DFT results

amorphous indium gallium oxide with an atomic In:Ga ratio of 1:2, Ga atom (neighbours O at 1.87, 1.89, 1.90, 1.91 and 2.34 Å; nearest metal Ga at 2.86 Å), defect-free, quenched sample 5
functional: HSE06 ΔSCF on r²SCAN geometries
remark: not checked against measurements; a learned potential made the glass
gallium 2p core-level binding energy minus its mean value in the film without defects: 0.12 eV